Q: What does DFT-r2SCAN give for Pt5As2 (C2/c)?
A: The reflectivity for light of wavelength 450 nm is 52 %, the reflectivity for light of wavelength 550 nm is 55 %, the reflectivity for light of wavelength 633 nm is 56 % and the reflectivity for light of wavelength 650 nm is 57 %.